Computed values

Calculations on an Os atom occupying a Zn lattice site (Os_Zn) in wurtzite zinc monoxide (space group P6₃mc) (charge +3, spin 1/2, about Cs symmetry, nucleus: Zn with 3 O at 1.89 to 1.97 Å, 3.11 Å from the atom with the most spin) with r²SCAN on HSE06 geometries (remark: the isotropic part lacks core polarization) yield an a_iso(⁶⁷Zn) of 15.9 MHz and a b(⁶⁷Zn) (hyperfine convention A∥ = a + 2b) of 0.53 MHz.